Simulation summary

Ga4Al4N5As3 [Cm], neutral vacant Al site (next to 2 N), 32-atom supercell, elemental reference states / mBEEF (remark: doubtful: it includes the strain energy of another functional's geometry) / energy of formation 2.73 eV
HfNb6AlC4 [P-6m2], neutral vacant Nb site (site 3 of 3), 48-atom supercell, elemental reference states / PET-MAD-S 1.6 (machine-learned potential) / energy of formation 4.90 eV
Cr2PdTe6, neutral vacant Cr site in a sheet, 36-atom supercell, elemental reference states / DFT (r2SCAN) / energy of formation 2.53 eV
TiSn3S6Se2 [R-3m], neutral vacant S site, 24-atom supercell, elemental reference states / DFT (r2SCAN) / energy of formation 1.28 eV
BaPbHgO2Br2 [Cm], neutral Br-on-Pb antisite, 28-atom supercell, elemental reference states / hybrid DFT (HSE06) / energy of formation 4.34 eV
AgNCO [Cmcm], neutral Ag self-interstitial, 32-atom supercell, elemental reference states / rVV10 / energy of formation 1.93 eV
Ca2Pt3PdAl4 [P-4m2], neutral Pd vacancy, 40-atom cell, from the pure elements / PET-OMat-S (machine-learned potential) / energy of formation 1.38 eV
Al2Ge2O7 [P21/m], neutral vacant Ge site (site 1 of 2), 44-atom supercell, elemental reference states / DFT (r2SCAN) / energy of formation 9.00 eV
Y3Fe8Ni [R-3m], neutral vacant Fe site (6-fold site), 36-atom supercell, elemental reference states / r2SCAN+rVV10 (remark: doubtful: it includes the strain energy of another functional's geometry) / energy of formation 1.74 eV
AlBN2 [R3m], neutral vacant Al site, 64-atom supercell, elemental reference states / MACE-MPA-0+D3(BJ) (machine-learned potential) / energy of formation 4.87 eV
BeZnSn2As4 [I-42m], neutral vacant Zn site, 32-atom supercell, elemental reference states / PET-OMAD-S+D3(BJ) (machine-learned potential) / energy of formation 1.97 eV
MgZn6O7 [Cm], neutral vacant O site (site 7 of 7), 28-atom supercell, elemental reference states / MACE-MPA-0+D3(BJ) (machine-learned potential) / energy of formation 5.41 eV
Ga5AlAs5Sb [Pm], neutral Al-on-Ga antisite (site 1 of 5), 24-atom cell, from the pure elements / r2SCAN+D3(BJ)-ATM (remark: doubtful: it includes the strain energy of another functional's geometry) / energy of formation -0.24 eV
InAl3As3Sb [P3m1], neutral Sb-on-As antisite (next to 4 Al), 32-atom cell, from the pure elements / DFT (r2SCAN) / energy of formation 0.72 eV
Sc4BiAs2 [P21/m], neutral Sc vacancy (8-fold site), 28-atom cell, from the pure elements / hybrid DFT (HSE06) (remark: doubtful: it includes the strain energy of another functional's geometry) / energy of formation 2.35 eV
InAl3P3As [R3m], neutral In-on-P antisite (next to 1 Al and 3 In), 32-atom cell, from the pure elements / BLYP (remark: doubtful: it includes the strain energy of another functional's geometry) / energy of formation 3.13 eV
ordered In0.5Ga0.5P0.875As0.125 [P1], neutral vacant Ga site (site 1 of 4), 32-atom supercell, elemental reference states / optPBE-vdW (remark: doubtful: it includes the strain energy of another functional's geometry) / energy of formation 3.15 eV
Hf10Ge7 [P-31m], neutral vacant Ge site (12-fold site), germanium-rich, 34 atoms/cell / PET-MAD-S 1.6 (machine-learned potential) / energy of formation 3.47 eV
SrAg5Se4 [Immm], neutral vacant Ag site (4-fold site), 30-atom supercell, elemental reference states / hybrid DFT (HSE06) (remark: doubtful: it includes the strain energy of another functional's geometry) / energy of formation 0.93 eV
Y8Si3PTe4 [R-3m], neutral Si self-interstitial, 32-atom supercell, elemental reference states / hybrid DFT (HSE06) (remark: doubtful: it includes the strain energy of another functional's geometry) / energy of formation 2.48 eV
ZrNi5Si [P4/mmm], neutral Ni-on-Si antisite, 28-atom supercell, elemental reference states / MACE-MPA-0 (machine-learned potential) / energy of formation 2.55 eV
Cs4AuCuAs2 [C2/m], neutral Cu vacancy, 32-atom cell, from the pure elements / MACE-MPA-0 (machine-learned potential) / energy of formation 0.67 eV
GaAl6Sb7 [R3m], neutral vacant Sb site (site 2 of 7), 42-atom supercell, elemental reference states / DFT (r2SCAN) / energy of formation 3.95 eV
LuAlO3 [Imma], neutral O vacancy (3-fold site), 40-atom cell, from the pure elements / DFT (r2SCAN) / energy of formation 7.12 eV
Sr5Au2Ga [Fmmm], neutral vacant Sr site (4-fold site), 32-atom supercell, elemental reference states / r2SCAN+D3(BJ)-ATM (remark: doubtful: it includes the strain energy of another functional's geometry) / energy of formation 0.75 eV
MgSb4Te7 [P-3m1], neutral vacant Sb site (site 1 of 2), 48-atom supercell, elemental reference states / PET-OMat-S+D3(BJ) (machine-learned potential) / energy of formation 1.36 eV
CoAl2TeO8 [Cmmm], neutral vacant O site (next to 2 Al and 1 Te), 24-atom supercell, elemental reference states / hybrid DFT (HSE06) (remark: doubtful) / energy of formation 2.25 eV
Y3NiAl3Ge2 [P31m], neutral vacant Y site, 27-atom supercell, elemental reference states / r2SCAN+SOC / energy of formation 3.11 eV
V5GaGe2 [C2/c], neutral Ge-on-Ga antisite, 32-atom supercell, elemental reference states / rev-vdW-DF2 (remark: doubtful: it includes the strain energy of another functional's geometry) / energy of formation -0.25 eV
BiGaO3 [Pmc21], neutral vacant O site (site 3 of 3), 30-atom supercell, elemental reference states / DFT (PBEsol) / energy of formation 3.90 eV
Ge7C [R3m], neutral vacant Ge site (site 1 of 3), -1.6% biaxial (111) strain, 32-atom supercell, Ge-rich conditions / DFT (PBEsol) / energy of formation 1.39 eV
ordered Sc0.375In0.25Al0.375N [P2/m], neutral vacant In site (site 2 of 2), 32-atom supercell, elemental reference states / vdW-DF2 (remark: doubtful: it includes the strain energy of another functional's geometry) / energy of formation 2.21 eV